orthorhombic MgSc3 (space group Immm, No. 71) | DFT (r2SCAN) | resistivity–mean free path product along the worst axis: 29.0 ×10⁻¹⁶ Ω m²
monoclinic C18H15IO (space group P21, No. 4) | r²SCAN+rVV10 | n(I 5p) per atom summed over filled states: 5.0 | occupied I 5p band center relative to the valence band maximum: -0.98 eV
tetragonal Au2CaS2 (space group I41/amd, No. 141) | DFT (r2SCAN) | basal-plane hole effective mass: 0.48 mₑ | hole effective mass along c: 1.9 mₑ
Mg6PtAg3 (space group P21/m) | DFT (r2SCAN) | orbital-resolved DOS at EF for Pt 5d (eV⁻¹ per Pt atom): 0.16 | orbital-resolved DOS at EF for Ag 4d (eV⁻¹ per Ag atom): 0.023